Calculated properties

## Si: silicon with 3 N added, in charge state +1, structure b95073
PBEsol results
energy relative to the starting structure: -0.54 eV

## polar orthorhombic HfO2 in the −2 charge state with 2 Hf removed and 1 La, 1 O and 1 Ta added (configuration 688733)
PBEsol results
energy relative to the starting structure: -0.25 eV